Formula, Symmetry, Case, Functional, Remark, Result
Si diffusion along the coincidence interface of W(001) with TiN(001), -, "8:9 surface unit cells, twist angle 45°, in-plane strain in TiN of -0.2% and -0.2%", RPBE, the same calculation in r2SCAN missed its lab check; an idealized interface, diffusion barrier of the Si_WV_W pair along [010] 2.78 eV; diffusion barrier of the Si_WV_W pair along [-100] 2.78 eV; barrier to silicon migration by an interstitial or interstitialcy mechanism along [010] 3.21 eV; barrier to silicon migration by an interstitial or interstitialcy mechanism along [-100] 3.12 eV
dissociation of adsorbed Al(C2H5)F into adsorbed AlF and C2H5 on the Al-terminated Ni2Al3(10-11) surface, -, -, r2SCAN+rVV10//rev-vdW-DF2, this method puts whole depositions too far uphill, ΔE_r (each adsorbed species calculated separately) -0.26 eV
copper diffusion along the Σ=5 (001) twist boundary of face-centred cubic Rh, -, -, RPBE, the same calculation in r2SCAN missed its lab check, substitutional Cu energy relative to the most stable Cu site there 0.00 eV; relative stability of the Cu_Rh–V_Rh pair (energy above the most stable Cu state there) 1.16 eV
amorphous indium gallium oxide with an atomic In:Ga ratio of 1:2, -, "O atom (bonded to 1 In and 3 Ga; to 3 Ga without the defect; 3.55 Å from the defect) at an O vacancy (charge 0; the missing O was bonded to 1 In and 2 Ga; nearest metals Ga at 1.7 Å, In at 1.8 Å, Ga at 2.4 Å, Ga at 3.4 Å and Ga at 3.4 Å)", r2SCAN, such values missed their lab check; a learned potential made the glass; it may ionize in a larger cell, C_Q(¹⁷O) 2.19 MHz; electric field gradient asymmetry parameter 0.18
tetragonal niobium trialuminide, "I4/mmm, #139", "D022 structure, [100] tensile loading, all other stress components relaxed to zero", r2SCAN, -, deformation energy ΔE at 1% strain in tension 1.1 meV per atom; deformation energy ΔE at 2.5% strain in tension 6.8 meV per atom; deformation energy ΔE at 5% strain in tension 26.5 meV per atom; deformation energy ΔE at 7.5% strain in tension 57.8 meV per atom; deformation energy ΔE at 10% strain in tension 99.4 meV per atom; deformation energy ΔE at 12.5% strain in tension 149.3 meV per atom
hydroxylated m-HfO2(-111) with 2.3 terminal and 2.3 bridging OH groups per nm², -, "reaction O-SiH2(NHtBu)* + H2O → O-SiH2(OH)* + tBuNH2 (co-reactant's ligand exchange; following O-H* + SiH2(NHtBu)2 → O-SiH2(NHtBu)* + tBuNH2; the grafted Si is bonded to two O of the surface), periodic surface cell, 1.31 nm²", ωB97M-V//r2SCAN+rVV10, r2SCAN+rVV10 missed its lab check on barriers; a higher saddle may lie on the way; the barrier may be largely the molecule's release from another site, activation barrier relative to the adsorbed state 2.10 eV; apparent activation energy (TS relative to the separated reactants) 0.73 eV
WC, P-6m2, "WC-type structure, in shear on (11-20) along [0001], other stresses relaxed", r2SCAN, -, strain normal to the shear plane at 1.4% shear strain 0.0 %; strain normal to the shear plane at 3.5% shear strain 0.1 %; strain normal to the shear plane at 7% shear strain 0.4 %; strain normal to the shear plane at 10.5% shear strain 0.8 %; strain normal to the shear plane at 14% shear strain 1.4 %; strain normal to the shear plane at 17.5% shear strain 2.1 %
the second transition state in the aqueous cleavage of the In-O bond of In(OH)F(H2O)-OIn(OH)2(H2O) (a cluster model of In2O3) by H3PO4, -, "3 further explicit waters, etchant at 1 mol/L, a path on which the metal first binds the new group; at this point: In-O breaks", B3LYP-D4/C-PCM, -, absolute value of the imaginary frequency 88 1/cm